First-principles data

crystal & space group & case & theory & remark & result \\
\hline
stannite-type InMn2CuSe4 & I-42m & +0.5% uniaxial strain along [110] & LC-ωPBE & - & net magnetic moment μ 0.00 μB per atom \\
NiRhTa4 & I422 & - & DFT (r2SCAN) & - & second-order elastic constant C33 413.6 GPa; second-order elastic constant C44 86.05 GPa; ν_VRH 0.349; longitudinal acoustic velocity (polycrystalline average) 4.744 km s⁻¹; vt (polycrystal) 2.282 km s⁻¹; elastic Debye temperature θD 301.7 K \\
MnFeGe & Pmmn & +2.4% biaxial strain in the (001) plane & DFT (r2SCAN) & - & V/N 13.8 Å^3/atom \\
Hf6C2B & P-31m & P-31m order with 33% unlike pairs & DFT (r2SCAN) & - & density 12.11 g/cm^3; average nearest-neighbour interatomic distance 2.279 Å; cell parameter a 5.727 Å; cell length c 10.68 Å \\
Al3Pu & R-3m & - & MACE-MPA-0 (machine-learned potential) & not the ground state & V/N 19.4 Å^3/atom \\
Ga2Ba3O6 & I4/mmm & at 10 GPa & DFT (PBEsol) & - & directionally averaged hole effective mass (harmonic mean) 1.140 m₀ \\
ordered ScAs0.5Sb0.5 & Fd-3m & - & DFT (r2SCAN) & - & V/N 23.0 Å^3/atom \\
NiCo8 & I4/mmm & - & PBEsol+DMFT & - & max. long-lived d moment (PM state) 0.837 μB; largest instantaneous d-electron local moment 1.640 μB; ratio of the quasiparticle effective mass to the band mass 2.394 \\